DFT results

[PBEsol] La2Ni2I [P-6m2]: calculated VBM–CBM gap = 0.00 eV